| Crystal | Symmetry | Case | Theory | Remark | Result |
|---|---|---|---|---|---|
| Na3HF2 | Immm | -1.6% uniaxial strain along [001] | GW (G0W0@r2SCAN) | - | calculated E_gap 8.57 eV |
| BaCuGe | P-6m2 | - | HSE06 | - | density of states N(E) averaged over approximately EF ± 0.2 eV 0.461 states/eV per atom; mean Fermi speed 5.658 10⁵ m/s |
| Y2AgSi | Fm-3m | - | PET-OMAD-S (machine-learned potential) | - | bulk modulus 78 GPa |
| ordered Mg0.5Zn0.5SnSe1.5Te0.5 | Cm | - | vdW-DF2 | - | average electron effective mass 0.26 m0 |
| Cd2ZnO3 | Cc | at 5 GPa | r2SCAN | - | maximum first-shell Zn–neighbour separation r_max 1.956 Å; volume change -3.864 % |
| LuTaSe4 | P2/c | -3% uniaxial strain along [010] | r2SCAN | without LO-TO splitting | highest optical phonon frequency at Γ 270 cm⁻¹ |
| WTi3N4 | Cmm2 | - | r2SCAN | - | mean atomic volume 9.8 Å3/atom |
| ScSbSe3 | P2_1/m | - | rVV10 | - | directionally averaged hole effective mass (harmonic mean) 0.545 m0; GH 15.46 GPa; Hill-averaged Young's modulus 40.34 GPa; Poisson's ratio (Voigt–Reuss–Hill average) 0.305 |
| ordered CsSr0.5Ca0.5H3 | Fm-3m | - | HSE06 | - | mean atomic volume 21.3 Å3/atom |
| Zn5S2Se3 | Imm2 | - | PBEsol+D3 | - | E_f -0.67 eV per atom |
| MoRuNi2 | I4/mmm | - | PBEsol | - | elastic stiffness c13 209.9 GPa; elastic stiffness c33 378.1 GPa; elastic stiffness c44 167.8 GPa; direction-averaged ωp 5.160 eV; basal-plane Drude plasma energy ħω_p 5.251 eV; c-axis unscreened plasma energy 4.974 eV |
| NbMoSSe3 | P3m1 | - | LDA | - | density of states N(E) averaged over approximately EF ± 0.2 eV 0.517 states/eV per atom |
| SnSSe | P2_1/m | - | HSE06 | - | calculated Eg (direct) 1.703 eV |
| Zr4CN3 | R-3m | at 6 GPa | r2SCAN | - | lattice parameter along the a axis 3.243 Å; lattice parameter c 31.75 Å; ρ_calc 7.218 g/cc; average nearest-neighbor distance 2.282 Å; smallest first-neighbour distance of carbon 2.288 Å; maximum first-shell C–neighbour separation r_max 2.288 Å |
| ordered W0.75Mo0.25 | P4/mmm | - | PBEsol+DMFT | - | max. long-lived d moment (PM state) 0.078 Bohr magnetons; instantaneous d-shell moment (maximum over sites) 1.713 Bohr magnetons; quasiparticle mass enhancement 1/Z 1.028 |
| In2Al2N3Sb | Cm | - | SevenNet-l3i5 (machine-learned potential) | without LO-TO splitting | highest optical phonon frequency at Γ 751 cm⁻¹ |